Simulation summary

Pt solute at the Σ9(114)[11̄0] STGB in bcc Mo, area per solute atom of 0.84 nm²; PBEsol (remark: only its sign in r2SCAN was checked against measurements); Rice-Wang change in the work of separation per solute atom (negative if embrittling) (solute left where the cleavage finds it): -0.31 eV